Computed values

Formula & Space group & System & Theory & Remark & Result \\
\hline
antiparallel bilayer of SnS2 on GaS sliding from AbbA BaC to AbbA CbA stacking & - & sites lettered from the bottom, anions in capitals, strained to a common lattice & rev-vdW-DF2 & not checked against measurements; this method probably binds layers somewhat too strongly & interlayer binding energy (in AbbA CbA stacking) 16.44 meV/Å²; sliding barrier (out of AbbA CbA stacking) 16.70 meV per unit cell; sliding barrier per area (out of AbbA CbA stacking) 1.459 meV/Å²; sliding barrier (out of AbbA BaC stacking) 13.52 meV per unit cell \\
baddeleyite (ZrO2) & - & (V_O + Sc_Zr) complex, charge +2, spin 1/2, on the O site with 3 Zr at a mean 2.09 Å, about C1 symmetry, nucleus: Zr with 6 O at 2.03 to 2.26 Å, 3.61 Å from the atom with the most spin & HSE06 & the isotropic part is numerically unsure by about 3 MHz; the isotropic part lacks core polarization & principal ⁹¹Zr hyperfine value (smallest in size) 0.98 MHz; principal ⁹¹Zr hyperfine value (middle in size) 1.72 MHz; principal ⁹¹Zr hyperfine value (largest in size) 1.97 MHz \\
SiBr(CH3)3 + Al(CH3)3 → Si(CH3)4 + Al(CH3)2Br (gas-phase ligand exchange) & - & - & transition-state theory with Eckart tunneling on ωB97M-V//ωB97X-D3(BJ) & not checked against measurements & log10 of the reaction probability per collision (100 °C, high-pressure limit) -19.1; log10 of the reaction probability per collision (200 °C, high-pressure limit) -16.3; log10 of the reaction probability per collision (300 °C, high-pressure limit) -14.5; log10 of the reaction probability per collision (400 °C, high-pressure limit) -13.2 \\
4H-SiC & P63mc & S on C's site next to interstitial O, 4H polytype, charge +1, spin 1/2, on the quasi-cubic site of C, about C1 symmetry & HSE06 & this charge is never the stable one & net spin on all the C atoms 0.78 electrons; net spin on all the O atoms 0.12 electrons; net spin on all the S atoms 0.00 electrons; net spin on all the Si atoms 0.10 electrons \\
O-vacancy defect in a-In-Ga-Zn-O of metal composition In:Ga:Zn = 1:3:6 (atomic) & - & 32 sampled sites that can trap electrons, Fermi level at the conduction band minimum & HISS & a learned potential made the glass; not checked against measurements & share of sites whose stable charge is +2 22 % \\
O vacancy with added OH near the interface of nitrided SiO2 on the polar faces of 4H-SiC & - & 0.9 Å into the amorphous SiO2 from interface 1, the Si face, (0001), of 4H-SiC against nitrided SiO2 & HSE06 & one site in one model; a lower structure may be missing; not checked against measurements & passivation reaction energy (negative if exothermic) exchanging atoms with H2 molecules and O2 molecules (Fermi level at mid-gap of 4H-SiC) -4.40 eV; passivation reaction energy (negative if exothermic) from H2O, releasing 1/2 H2 (Fermi level at mid-gap of 4H-SiC) -1.78 eV \\
amorphous In-Zn oxide (In:Zn = 5:1) & - & In atom (neighbours O at 2.04, 2.08, 2.32, 2.38 and 2.52 Å; H at 1.87 Å; nearest metal In at 3.09 Å; 1.87 Å from the defect) at interstitial H (charge -1; as H on metal; nearest metals In at 1.9 Å, In at 1.9 Å, In at 2.3 Å, In at 3.0 Å and Zn at 3.6 Å) & r2SCAN ΔSCF & not checked against measurements; a learned potential made the glass; usually not the lowest form at this charge; without the cell's charged background, about 0.2 eV higher per unit of positive charge & core-level In 3d binding-energy shift (relative to its element's mean in the defect-free film) -0.30 eV \\
zircon (ZrSiO4) & - & (V_O + V_O) complex, charge +1, spin 1/2, about C2v symmetry, nucleus: Si with 2 O at 1.65 Å, with the most spin & r2SCAN on HSE06 geometries & - & net spin on the atom (in its Voronoi cell) 0.355 electrons \\
rutile TiO2 with 2 Ti replaced by Ga and 1 oxygen vacancy in a supercell of 8 formula units & - & lowest arrangement found, (101) film clamped to the lattice of IrO2, space group P1, the ideal rutile cell's axes & PBEsol & not checked against measurements; for one orientation of the dopants; the film keeps a shear from its dopants' order; undoped rutile TiO2 comes out much too soft; includes local shifts around the defects & ionic polarization from formal charges 11.9 μC/cm² \\
pristine monoclinic HfO2(-111) & - & one impact of a neutral 25 eV C atom, incident along the normal, on a line that passes 0.80 Å from O 1.2 Å below the top and 1.59 Å from Hf 1.2 Å below the top, slab at 0 K & r²SCAN & not checked against measurements; one trajectory, not a mean & lasting energy change (of the relaxed slab holding the C and whatever left it, at rest, over the untouched slab and the free projectile) -3.23 eV \\
β-Si3N4(0001) with 6.0 × 10¹⁴ Si-H and 6.0 × 10¹⁴ NH cm⁻² & - & etch step (*N)2(*NH)SiH + HF(g) + NH3(g) → (*N)(*NH)SiHF + *NH + NH3(g) (HF breaking the Si-N back bond (to *N), with NH3 as the proton's relay), 1.50 nm² cell & r2SCAN+rVV10 & - & length of the new Si-F bond in the product 1.61 Å; length of the new N-H bond in the product 1.01 Å \\
tetragonal rutile SnO2 & - & Ca_Sn, charge +1, spin 3/2, about Cs symmetry, nucleus: Sn with 6 O at 2.00 to 2.13 Å, 2.13 Å from the atom with the most spin & PBEsol on HSE06 geometries & the ground state is unsure; not a gapped ground state in this method; the isotropic part lacks core polarization & isotropic ¹¹⁹Sn hyperfine coupling a 58.9 MHz; axial ¹¹⁹Sn hyperfine coupling b (A∥ = a + 2b) 1.10 MHz \\